Calculated properties

We ran DFT-r2SCAN on La6InAgZn4 (space group I4/mmm) (-1.2% [001] uniaxial strain) and found that its density of states within about 0.4 eV of the Fermi energy is 0.916 states/eV per atom, its strain energy per atom is 0.337 meV/atom and its applied uniaxial stress (σ > 0 for tension) is -0.388 GPa.

When Sn3Sb2Se6 (space group P-31m) is calculated with DFT (LDA), the density of states within about 0.4 eV of the Fermi energy is 0.191 states/eV per atom, the G_H is 20.33 GPa, the E_VRH is 53.06 GPa, the C11 is 58.96 GPa, the C12 is 30.87 GPa and the C13 is 36.58 GPa.

We ran HISS+SOC on ordered MgLaAgSi1.5Ge0.5 (space group C2) and found that its density of states within about 0.4 eV of the Fermi energy is 0.310 states/eV per atom and its ΔH_mix relative to MgLaAgSi2 (I-4m2) and MgLaAgGe2 (I-4m2) is 1.530 meV/atom.

When rock-salt InN (space group Fm-3m) is calculated with TPSS, the density of states within about 0.4 eV of the Fermi energy is 0.201 states/eV per atom.

We ran DFT-r2SCAN on La4Ni3Ir (space group Pm) and found that its density of states within about 0.4 eV of the Fermi energy is 1.105 states/eV per atom, its ω_max(Γ) of the simulation cell is 253.8 cm^-1 and its ΔH_mix relative to LaIr (R-3m) and LaNi (R-3m) is -16.05 meV/atom.

When Pd3Ge (space group I4/mcm) is calculated with DFT-HSE06, the density of states within about 0.4 eV of the Fermi energy is 0.190 states/eV per atom.

When LaLuCo2Si2 (space group Imma) is calculated with rev-vdW-DF2, the density of states within about 0.4 eV of the Fermi energy is 0.615 states/eV per atom.

We ran DFT-PBEsol on Ba2SrLa3Ca6 (space group I4mm) ((110) biaxial strain, ε = +1.5%) and found that its density of states within about 0.4 eV of the Fermi energy is 1.518 states/eV per atom, its strain energy per atom is 1.287 meV/atom and its mean in-plane stress (negative in compression) is 0.325 GPa.

When δ-WN is calculated with vdW-DF2, the density of states within about 0.4 eV of the Fermi energy is 0.609 states/eV per atom.

When Sc6SiGe2Se3 (space group C2/m) is calculated with SG4, the density of states within about 0.4 eV of the Fermi energy is 0.302 states/eV per atom and the ΔH_mix relative to Sc2GeSe (R-3m) and Sc2SiSe (R-3m) is -0.036 meV/atom.

We ran DFT-r2SCAN on NiAg4 (space group I4/m) and found that its density of states within about 0.4 eV of the Fermi energy is 0.563 states/eV per atom and its ω_max(Γ) of the simulation cell is 183.1 cm^-1.

When Al3InN2PAs (space group Pmm2) is calculated with TASK, the density of states within about 0.4 eV of the Fermi energy is 0.084 states/eV per atom.

When L10 CdPt is calculated with DFT (LDA), the density of states within about 0.4 eV of the Fermi energy is 0.257 states/eV per atom and the ω_max(Γ) of the simulation cell is 190.7 cm^-1.

We ran DFT-r2SCAN on Hf2ZrIr6Pt3 (space group C2/m) ((001) biaxial strain, ε = +0.75%) and found that its density of states within about 0.4 eV of the Fermi energy is 0.484 states/eV per atom, its strain energy per atom is 3.306 meV/atom and its mean in-plane stress (negative in compression) is 4.452 GPa.

We ran AM05 on Sc3HfTi2P6 (space group C2/m) and found that its density of states within about 0.4 eV of the Fermi energy is 0.445 states/eV per atom.

We ran DFT (LDA) on HfV3S3Se5 (space group P3m1) (at the lattice parameters of HfSn3S3Se5) and found that its density of states within about 0.4 eV of the Fermi energy is 0.843 states/eV per atom, its spin polarization ratio near the Fermi energy is 77.12 % and its largest local spin magnetic moment μ_spin is 1.435 μ_B.